formula & space group & case & method & remark & result \\
\hline
TaAl3 & I4/mmm & D022 structure, in tension along [110], other stresses relaxed & DFT-r2SCAN & - & stiffness of the softest long-wavelength acoustic wave (at 15% tensile strain) 31.3 GPa \\
GaAl7N8 & Cm & Fe on Ga's site, an ordered alloy & DD-RSH-CAM & this method missed its lab check on levels & zero phonon line (hole capture at charge -1) 4.14 eV; relaxation energy (hole capture at charge -1) 0.79 eV; mean phonon energy (hole capture at charge -1) 87 meV; lower bound on the Huang Rhys factor (hole capture at charge -1) 9.1; classical barrier to nonradiative capture (hole capture at charge -1) 3.53 eV; emission peak if radiative (hole capture at charge -1) 3.35 eV \\